{"formula": "ZnO", "sg": "P63/mmc", "xc": "PBEsol+D3(BJ)", "energy relative to the P42/mnm structure [meV/atom]": 261.6}